r²SCAN (VASP) gives helium interstitial at a coherent twin boundary (CTB) lying on (111) in InP (F-43m, cubic) (rotation-type twin, q=0, relative to the lowest-energy bulk site) (remark: not checked against measurements) a relative defect energy ΔE at a site with 3 indium and 3 phosphorus neighbours, 0.1 Å from the fault mid-plane on the anion-face side of -0.171 eV, a relative defect energy ΔE at a site neighbouring 4 In, 3.0 Å from the fault mid-plane on the cation-face side of 0.004 eV, a relative defect energy ΔE at a site neighbouring 4 In, 6.4 Å from the fault mid-plane on the cation-face side of 0.000 eV, a relative energy of the site coordinated by 4 P, 6.4 Å from the fault centre towards the anion-terminated face of 0.095 eV and a relative defect energy ΔE at a site neighbouring 4 P, 7.3 Å from the fault mid-plane on the cation-face side of 0.094 eV. r²SCAN (VASP) gives interstitial sodium at an intrinsic stacking fault on the (111) plane of C (Fd-3m, cubic) (net charge +1, measured from its minimum-energy position in the bulk) (remark: not checked against measurements) a site energy at 1.0 Å from the fault center with 6 C neighbors of -3.147 eV, a site energy at 2.9 Å from the fault center with 4 C neighbors of -0.037 eV, a site energy at 3.4 Å from the fault center with 10 C neighbors of -0.035 eV and a site energy at 4.9 Å from the fault center with 4 C neighbors of -0.001 eV. PBEsol on rescaled r²SCAN geometries (VASP) gives oxygen occupying the carbon site at a single Shockley fault with (3,1) stacking on the (0001) plane of SiC (P6_3mc, hexagonal) (4H structure, Zhdanov indices listed towards the silicon face, 0 charge state, its cubic site in the unfaulted crystal taken as zero) (remark: not checked against measurements; a lower structure may be missing) an E_site at d = 0.9 Å from the fault center (cation-face side, cubic layer) of -0.027 eV and an E_site (cubic stacking, 1.6 Å from the fault midplane toward the anion face) of -0.288 eV. r²SCAN (VASP) predicts that interstitial helium at an intrinsic stacking fault on the (111) plane of Ag (Fm-3m, cubic) (most favorable bulk site taken as the zero of energy) (remark: not checked against measurements) has a site energy at 0.0 Å from the fault center with 6 Ag neighbors of -0.044 eV, a site energy at 2.4 Å from the fault center with 6 Ag neighbors of -0.027 eV, a site energy at 2.9 Å from the fault center with 4 Ag neighbors of 0.115 eV, a site energy at 4.7 Å from the fault center with 6 Ag neighbors of -0.009 eV and a site energy at 11.4 Å from the fault center with 4 Ag neighbors of 0.129 eV. HSE06 on r²SCAN geometries (VASP) gives Mg on Al's site at the intrinsic stacking fault on (111) in AlN (F-43m) (charge -1, relative to its site in the bulk on the polar fault's lower-energy side) (remark: not checked against measurements; uncertain by about 0.02 eV from the potential step across the fault) an E_site at d = 0.3 Å from the fault center (cation-face side, hexagonal layer) of 0.257 eV, an E_site (hexagonal stacking, 2.2 Å from the fault midplane toward the anion face) of 0.055 eV and an E_site (cubic stacking, 4.7 Å from the fault midplane toward the anion face) of -0.022 eV. RPBE on rescaled r²SCAN geometries (VASP) gives helium interstitial at a coherent twin boundary (CTB) lying on (111) in Al (Fm-3m, cubic) (most favorable bulk site taken as the zero of energy) (remark: not checked against measurements) a site energy at 0.0 Å from the fault center with 3 Al neighbors of -0.210 eV. HSE06 on r²SCAN geometries (VASP) gives the Cu interstitial at a (110) APB in GaP (F-43m, cubic) (after an in-plane translation from the ideal structure, charge state +1, relative to its most stable bulk site) (remark: not checked against measurements) a relative energy of the site adjacent to 3 P and 3 Ga atoms at a distance of 1.6 Å from the middle of the fault of 0.037 eV. HSE06 on r²SCAN geometries (VASP) predicts that Hg solute atom at an Cd lattice site near the I2 SF on (0001) of CdSe (P6_3mc, hexagonal) (q = 0, with respect to the same defect in the bulk) (remark: not checked against measurements) has an E_site at d = 0.4 Å from the fault center (cation-face side, cubic layer) of -0.009 eV and an E_site (cubic stacking, 3.1 Å from the fault midplane toward the anion face) of -0.004 eV. RPBE on rescaled PBEsol geometries predicts that the solute Au on the (110) surface of Mo (Im-3m) (unreconstructed, with the step along [1-11], on the vicinal (5 4 -1) surface with terraces 11.5 Å wide, one Au per 8.1 Å of step, relative to Au in place of a top-layer Mo atom in the terrace's middle) (remark: not checked against measurements; a single point with large forces left, so relaxing it would change the energy) has a site energy for substitution of a step-edge Mo atom of -0.31 eV, a site energy for substitution of a top-layer Mo atom at the foot of the step of 0.72 eV, a site energy of the solute adsorbed at the step, with a bulk reservoir for the extra molybdenum atom of -0.35 eV and a site energy as a terrace adatom (extra Mo atom referenced to the bulk) of -0.10 eV. RPBE on rescaled PBEsol geometries predicts that the silicon impurity atom on the (111) facet of Ir (Fm-3m, cubic) (unreconstructed vicinal (332) surface, close-packed B-type steps (triangular microfacet), terrace width 12.5 Å, one Si per 8.1 Å of step length, relative to Si substituting for a surface Ir atom at the terrace center) (remark: not checked against measurements; the guest largely left this site as it relaxed) has a site energy for substitution of a top-layer Ir atom at the foot of the step of 0.03 eV. RPBE on rescaled PBEsol geometries gives the solute Pd on the (100) surface of Cu (Fm-3m) (unreconstructed, with the step along [011], on the vicinal (9 -1 1) surface with terraces 11.4 Å wide, one Pd per 7.6 Å of step, relative to Pd in place of a top-layer Cu atom in the terrace's middle) (remark: not checked against measurements) a site energy for substitution of a step-edge Cu atom of -0.02 eV, a site energy for substitution of a top-layer Cu atom at the foot of the step of -0.06 eV, a site energy of the solute adsorbed at the step, with a bulk reservoir for the extra copper atom of 0.29 eV and a site energy as a terrace adatom (extra Cu atom referenced to the bulk) of 0.65 eV.